First-principles data

| compound | space group | system | theory | E_surf [J/m²] |
|---|---|---|---|---|
| (110) ordered CdSe0.75S0.25 surface | Pmn2_1 | - | r²SCAN+rVV10 | 0.5 |
| (100) BiIrSe surface | P2_13 | - | DFT (r2SCAN) | 1.0 |
| (100) Al6As4S3 surface | Cmc2_1 | - | r²SCAN+rVV10 | 0.8 |
| (10-10) YZr2TaSnC3 surface | P6_3mc | - | DFT (r2SCAN) | 1.7 |
| (010) In4Nb7Mo5O24 surface | P2_1/m | - | DFT (r2SCAN) | 0.1 |
| (120) Zn2InNbN4 surface | Pmn2_1 | - | r²SCAN+rVV10 | 1.4 |
| (10-14) Cu6Si surface | R-3m | - | DFT (r2SCAN) | 1.6 |
| (100) Th2Pd6B surface | Fm-3m | - | DFT (r2SCAN) | 1.1 |
| (011) Bi12RhTa2ReO28 surface | P1 | - | DFT (r2SCAN) | 0.5 |
| (10-13) WRu3 surface | P6_3/mmc | - | DFT (r2SCAN) | 2.9 |
| Ba2ZnP2 | Ibam | (100) surface | DFT (r2SCAN) | 0.4 |
| Zr19Te20 | Pm | (001) surface | DFT (r2SCAN) | 1.0 |